Computed values

Within r2SCAN+rVV10, Cu1 K1 Se1 (Cmcm) is found to have a mean Bader basin volume V_Bader of K of 22.9 Å3, a mean Bader basin volume V_Bader of Cu of 20.5 Å3 and a mean Bader basin volume V_Bader of Se of 43.0 Å3.